Calculated properties

[r²SCAN linear response, mean field] MnVTe₂ (R-3m), transition: Néel: mean-field Néel temperature T_N from linear-response theory = 259 K
[r²SCAN linear response, mean field] chalcopyrite AgFeSe₂, transition: Néel: mean-field Néel temperature T_N from linear-response theory = 1136 K
[r²SCAN linear response, mean field] Mg₂MnSbN (P4/mmm), transition: Néel: mean-field Néel temperature T_N from linear-response theory = 433 K